Simulation summary

Calculations on silicon incorporated on the aluminum sublattice at the Σ5 (310) symmetric tilt grain boundary about [001] in CsCl-type NiAl (with 3.86 solute atoms per square nanometre) with DFT-r2SCAN yield a shortest Si-Ni distance of 2.30 Å, a shortest Si-Al distance of 2.48 Å, a shortest Si-Si distance of 2.86 Å, a Bader charge of the Si solute of -0.26 e and an expansion normal to the boundary, relative to the clean one of -0.10 Å. Calculations on Si substituting for Ni at the (101) twin boundary in MnP-type NiSi (0.99 solute atoms per nm²) with DFT-r2SCAN (remark: a lower structure may exist) yield a shortest Si-Ni distance of 2.28 Å, a shortest Si-Si distance of 2.52 Å, a Bader charge of the Si solute of 0.20 e and an expansion normal to the boundary, relative to the clean one of 0.04 Å.